compound  symmetry  system  method  remark  solution energy E_sol excluding zero-point energy [eV]  solution energy including r2SCAN zero-point energy [eV]
RuAl  Pm-3m  Br trapped at a vacancy of Ru, Br next to 8 Al and 6 Ru, including the vacancy's formation, Br taken from HBr with release of H2, removed Ru referred to the pure element  RPBE on rescaled r2SCAN geometries  not checked against measurements  4.12  4.11